{"compound": "Pb₂Li₅Cl₁₃", "space_group": "P1̄, #2", "system": "gap: HSE06, wavelength: 589, thickness: 500", "method": "an independent-particle absorption spectrum with spin-orbit coupling (r²SCAN, with HSE06's shift)", "calculated absorption onset relative to the band gap with spin–orbit coupling [eV]": 0.04, "real part of the complex refractive index at 589 nm including spin-orbit effects": 2.07, "birefringence Δn at 589 nm including spin-orbit coupling": 0.096}
{"compound": "InGa3N4", "space_group": "P63mc", "system": "gap: G0W0, wavelength: 589, thickness: 500", "method": "an independent-particle absorption spectrum with spin-orbit coupling (r²SCAN, with G0W0's shift)", "calculated absorption onset relative to the band gap with spin–orbit coupling [eV]": 0.02, "real part of the complex refractive index at 589 nm including spin-orbit effects": 2.43, "birefringence Δn at 589 nm including spin-orbit coupling": 0.016}
{"compound": "TlBF₆", "space_group": "P2₁, #4", "system": "gap: HSE06, wavelength: 589, thickness: 500", "method": "an independent-particle absorption spectrum with spin-orbit coupling (r²SCAN, with HSE06's shift)", "calculated absorption onset relative to the band gap with spin–orbit coupling [eV]": 0.44, "real part of the complex refractive index at 589 nm including spin-orbit effects": 1.58, "birefringence Δn at 589 nm including spin-orbit coupling": 0.070}